Simulation summary

Compound  System  Functional  Remark  Result
dissociative electron capture by gaseous CH3CHFCH3 to form atomic hydrogen and CH3CHFCH2⁻ (a loose cluster of fragments)  parent molecule: 2-fluoropropane  r2SCAN-D4//ωB97X-D3(BJ)  not checked against measurements  thermochemical threshold energy at 0 K 2.61 eV
beta-silicon nitride  Ba_Si defect  r2SCAN with HSE06 band edges + a polaron self-interaction correction  -  zero phonon line (electron capture at charge -1) 3.15 eV; relaxation energy (electron capture at charge -1) 0.84 eV; mean phonon energy (electron capture at charge -1) 100 meV; lower bound on the Huang Rhys factor (electron capture at charge -1) 8.5; classical barrier to nonradiative capture (electron capture at charge -1) 1.58 eV; emission width at 300 K (electron capture at charge -1) 0.70 eV
Ti in place of Al at the 180° domain wall on (10-10) in wurtzite AlN  the zigzag inversion boundary IDB*, charge +1, one defect per 93 Å² of wall, wall moving held flat  r2SCAN on r2SCAN+rVV10 geometries  not checked against measurements  barrier for the same area of wall without the defect 3.110 eV
magnesium oxide  Al_Mg defect, N_defect = 1e20 cm^-3, charge state +1, free-carrier scattering omitted  r2SCAN + T-matrix and Boltzmann transport  this method missed its lab check on dopants that give free carriers; the defect's scattering is probably a little low  lattice thermal conductivity at 200 K 79.6 W/(m K); lattice thermal conductivity at 400 K 36.4 W/(m K); lattice thermal conductivity at 600 K 23.0 W/(m K)